Calculated properties

compound, space group, case, functional, remark, E_f [eV]
GaIn6N8Y, P-42m, "neutral N vacancy (next to 3 In and 1 Y), 32 atoms per supercell, pure elements as reference", DFT (PBEsol), -, 1.6
Au5SbSi, P4/mmm, "neutral native Si interstitial, 28 atoms per supercell, pure elements as reference", DFT (r2SCAN), doubtful: it includes the strain energy of another functional's geometry, 2.2
RuRh5Pd2, I4/mmm, "neutral Rh-on-Pd antisite, 32-atom cell, from the pure elements", rev-vdW-DF2, doubtful: it includes the strain energy of another functional's geometry, -0.1
CuPt3Sc2Si4, P-4m2, "neutral Sc antisite on the Pt site (5-fold site), 40 atoms per supercell, pure elements as reference", hybrid DFT (HSE06), doubtful: it includes the strain energy of another functional's geometry, 3.4
Rh3Zn2Al, Cmmm, "neutral Al vacancy, 36-atom cell, from the pure elements", hybrid DFT (HSE06), doubtful: it includes the strain energy of another functional's geometry, 5.3
CsHP, P1, "neutral H vacancy (3-fold site), 36 atoms per supercell, pure elements as reference", DFT (r2SCAN), -, 0.6
CGe7Si4, Cm, "neutral Ge antisite on the Si site (site 4 of 4), 36 atoms per supercell, pure elements as reference", r²SCAN+SOC, doubtful: it includes the strain energy of another functional's geometry, 0.0
Al5N4P, I-4m2, "neutral N vacancy (site 1 of 2), 50 atoms per supercell, pure elements as reference", hybrid DFT (HSE06), doubtful: it includes the strain energy of another functional's geometry, 5.2
PtTa, Pmma, "neutral Pt vacancy (site 1 of 2), Ta-rich environment, 24 atoms per supercell", hybrid DFT (HSE06), doubtful: it includes the strain energy of another functional's geometry, 2.4
Mg6MnO8, Fm-3m, "neutral O vacancy (6-fold site), 30-atom cell, from the pure elements", DFT (LDA), doubtful: it includes the strain energy of another functional's geometry, 7.3
Br3CsNi, P63/mmc, "neutral Br vacancy, 30 atoms per supercell, pure elements as reference", DFT (r2SCAN), -, 2.3
Cl2O2Os, -, "neutral Os antisite on the Cl site in a sheet, 20 atoms per supercell, pure elements as reference", DFT (LDA), doubtful: it includes the strain energy of another functional's geometry, 4.8